First-principles data

Compound; Case; Theory; Remark; Zn 1s binding energy shift in the initial-state approximation, relative to the Zn mean in the pristine film [eV]; Defect-induced initial-state shift in the Zn 1s binding energy of the same atom [eV]
melt-quenched amorphous InGaZnO4 (quench rate 3 K/ps); "Zn atom (bonded to 4 O; 2.87 Å from the defect) at an O vacancy (charge +2; the missing O was bonded to 1 Ga and 2 Zn; nearest metals Zn at 2.1 Å, Ga at 2.1 Å, Zn at 2.9 Å, In at 2.9 Å and Ga at 3.1 Å)"; r2SCAN; "not checked against measurements; a learned potential made the glass; includes a lasting rearrangement of the glass; without the cell's charged background, about 0.2 eV higher per unit of positive charge; with the core hole its sign may differ"; 0.09; -0.15
non-crystalline In-Zn oxide of metal composition In:Zn = 1:2; "Zn atom (bonded to 5 O; 3.95 Å from the defect) at an O vacancy (charge 0; the missing O was bonded to 3 Zn; nearest metals Zn at 1.5 Å, Zn at 1.7 Å, Zn at 1.7 Å, Zn at 2.9 Å and Zn at 3.2 Å)"; r2SCAN; "not checked against measurements; a learned potential made the glass; with the core hole its sign may differ"; -0.10; -0.05
non-crystalline Ga-Zn oxide of metal composition Ga:Zn = 1:2; "Zn atom (bonded to 4 O; to 5 O without the defect; 2.31 Å from the defect) at an O vacancy holding one H (charge -1; as H on metal; the missing O was bonded to 1 Ga and 3 Zn; nearest metals Zn at 1.8 Å, Zn at 1.9 Å, Ga at 2.3 Å, Zn at 2.4 Å and Zn at 3.3 Å)"; r2SCAN; "not checked against measurements; a learned potential made the glass; metals trap two of the electrons, and in HSE06 such forms are almost never as stable as charge +1; includes a lasting rearrangement of the glass; without the cell's charged background, about 0.2 eV higher per unit of positive charge; with the core hole its sign may differ"; -0.07; 0.45
amorphous In-Zn oxide (In:Zn = 1:5); "Zn atom (bonded to 4 O and 1 H; to 4 O without the defect; 1.93 Å from the defect) at an O vacancy holding one H (charge -1; as H on metal; the missing O was bonded to 1 In and 3 Zn; nearest metals Zn at 1.6 Å, Zn at 1.9 Å, In at 2.1 Å, Zn at 2.5 Å and Zn at 3.1 Å)"; r2SCAN; "not checked against measurements; a learned potential made the glass; it may ionize in a larger cell; metals trap two of the electrons, and in HSE06 such forms are almost never as stable as charge +1; without the cell's charged background, about 0.2 eV higher per unit of positive charge; with the core hole its sign may differ"; 0.32; -0.28